Simulation summary

| Formula | Space group | System | Method | Result |
|---|---|---|---|---|
| Sc₅Pd₂Au | I4/mcm | neutral scandium-on-gold antisite defect (Sc_Au), 32-atom cell | r²SCAN+SOC | electronic DOS in a window of about ±0.4 eV centered on the Fermi energy 1.002 states/eV per atom |
| Y₃AgAl₃Ge₂ | P31m | neutral germanium-site vacancy (V_Ge), 27-atom cell | r²SCAN | electronic DOS in a window of about ±0.4 eV centered on the Fermi energy 0.413 states/eV per atom |
| SrCaPd₂Ga₄Si₂ | C2 | - | r²SCAN+SOC | electronic DOS in a window of about ±0.4 eV centered on the Fermi energy 0.299 states/eV per atom; mixing energy relative to CaPdGa₂Si and SrPdGa₂Si in the Imm2 structure 3.930 meV/atom |
| CaRuGa₂ | Pnma | - | r²SCAN-L | electronic DOS in a window of about ±0.4 eV centered on the Fermi energy 0.503 states/eV per atom |